Calculated properties

Crystal  Case  Method  Remark  out-of-plane polarization at the film center normalized to the bulk value [%]
orthorhombic (Pca2_1) ZrO$_2$(111) ferroelectric capacitor with Ru(0001) electrodes at zero bias  6 cation planes thick, hcp Ru strained to fit the film, abrupt single-domain model, polarization counted from cubic fluorite, with 1/2 F added for each outermost cation at its top interface, polarized toward the top interface  r2SCAN+rVV10  not checked against measurements; the film became distorted at an interface  126
orthorhombic (Pca2_1) Hf$_{0.5}$Zr$_{0.5}$O$_2$(001) ferroelectric capacitor with Mo(110) electrodes at zero bias  8 cation planes, ordered alloy film, bcc Mo strained in-plane to the film, monodomain with abrupt interfaces, P from cubic fluorite, top electrode's first atomic layer swapped entirely for Pt, down-polarized (away from the top interface)  r2SCAN+rVV10  not checked against measurements; an electrode reconstructed  86
P4mm PbZr$_{0.5}$Ti$_{0.5}$O$_3$(001) slab between two SrO-terminated SrVO$_3$(001) electrodes held at the same potential  17 cation layers thick, (Zr,Ti)O$_2$-terminated, ordered alloy, cubic perovskite SrVO$_3$ electrodes strained to the film, abrupt single-domain model  r2SCAN+rVV10  not checked against measurements; carriers spilled into the film in r2SCAN+rVV10, so barriers and fields reflect a pinned band edge, not the interface  81
wurtzite Al$_{0.75}$Y$_{0.25}$N(0001) sandwiched between short-circuited Zr(0001) electrodes  monodomain film with 8 cation planes, chemically ordered with the minority cation in zigzag chains, lattice mismatch taken up by straining the hcp Zr  r2SCAN+rVV10  not checked against measurements; an interface reacted; a band edge is near the Fermi level in r2SCAN+rVV10, so carriers may spill into the film  104
short-circuited TiN(111)/ZrO$_2$(001)/TiN(111) capacitor with a polar Pca2_1 film and N-terminated electrodes  8-cation-layer film, NaCl-type TiN coherently strained to it, single domain, atomically abrupt interfaces, cubic fluorite as the polarization reference  r2SCAN+rVV10  not checked against measurements; an electrode reconstructed  132
shorted thin-film capacitor of wurtzite-structured Al$_{0.86}$Sc$_{0.14}$N(0001) with N-terminated VN(111) as top and bottom electrodes  thickness = 8 cation planes, lower-concentration cation in ordered zigzag chains, misfit strain applied to the rock-salt VN electrodes, abrupt interfaces and a single domain assumed  r2SCAN+rVV10  not checked against measurements; an electrode reconstructed  100
a shorted capacitor of polar (Pca21) ZrO2 (001) between Mo(110) electrodes  8 cation planes thick, bcc Mo strained to fit the film, abrupt single-domain model, polarization counted from cubic fluorite, with 1/2 O removed for each outermost cation at its top interface, polarized away from the top interface  r2SCAN+rVV10  not checked against measurements  100
short-circuited W(110)/wurtzite Al$_{0.67}$Sc$_{0.33}$N(0001)/W(110) capacitor  8 cation planes thick, ordered alloy with zigzag chains of the rarer cation, bcc W strained to fit the film, abrupt single-domain model, with 1/3 N removed for each outermost cation at its top interface, polarized toward the top interface  r2SCAN+rVV10  not checked against measurements  101
metal-ferroelectric-metal stack of (001)-oriented P4mm PbTiO$_3$ and Ir(001) electrodes at zero bias  16 cation planes thick, TiO$_2$ bottom and PbO top terminations, fcc Ir coherently strained to the film, atomically sharp monodomain model, upward polarization (toward the top interface)  r2SCAN+rVV10  not checked against measurements  105
shorted capacitor of polar (Pca21) Hf0.5Zr0.5O2 (001) on Ti-ended TiN(111) and under Nb-ended NbN(111)  8 cation planes thick, ordered alloy, rock-salt TiN and rock-salt NbN strained to fit the film, abrupt single-domain model, polarization counted from cubic fluorite, polarized toward the top interface  r2SCAN+rVV10  not checked against measurements; an electrode reconstructed  90
short-circuited RuO$_2$(100)/Hf$_{0.5}$Zr$_{0.5}$O$_2$(001)/RuO$_2$(100) capacitor with a polar Pca2_1 film and O-terminated electrodes  8 cation planes thick, ordered alloy, rutile RuO2 strained to fit the film, abrupt single-domain model, polarization counted from cubic fluorite, with 1/2 O added for each outermost cation at its top interface, polarized toward the top interface  r2SCAN+rVV10  not checked against measurements  107
a shorted capacitor of tetragonal (P4mm) PbTiO3 (001) between VN(001) electrodes  16 cation planes thick, ending in TiO2 below and PbO above, rock-salt VN strained to fit the film, abrupt single-domain model, polarized toward the top interface  r2SCAN+rVV10  not checked against measurements; the electrode is strained by up to 5.3%; carriers spilled into the film in r2SCAN+rVV10, so barriers and fields reflect a pinned band edge, not the interface  98
a shorted capacitor of polar (Pca21) HfO2 (001) between W(110) electrodes  8 cation planes thick, bcc W strained to fit the film, abrupt single-domain model, polarization counted from cubic fluorite, with 1 O added for each outermost cation at its top interface, polarized away from the top interface  r2SCAN+rVV10  not checked against measurements  103
short-circuited Rh(111)/wurtzite Zn$_{0.67}$Mg$_{0.33}$O(0001)/Rh(111) capacitor  8-cation-layer monodomain film, zigzag-chain ordering of the minority cation, abrupt interfaces, face-centered cubic rhodium strained to match  r2SCAN+rVV10  not checked against measurements; a band edge is near the Fermi level in r2SCAN+rVV10, so carriers may spill into the film  102